1. ZnMgSiO₄ in Cm: GGA-PBEsol conduction-band effective mass 0.37 m_0
2. RbKCa2Sb2 in P4mm: AK13 (remark: doubtful) conduction-band effective mass 2.39 m_0
3. HgP2 in Cm: MS-PBEl (remark: doubtful) conduction-band effective mass 0.14 m_0
4. As₂OS₂ in P1, atomically thin sheet, layer count 2: r²SCAN+rVV10 conduction-band effective mass 1.43 m_0
5. BeNa₂GeCl₆ in R3: GGA-PBEsol conduction-band effective mass 1.29 m_0
6. Mg₂BrI₃ in Pm: HSE06+D3 (remark: doubtful) conduction-band effective mass 0.32 m_0
7. Fr₂GeAs₂ in Ibam: HISS conduction-band effective mass 0.17 m_0
8. Al₃GaIn₂ScN₇ in Cm: r²SCAN conduction-band effective mass 0.26 m_0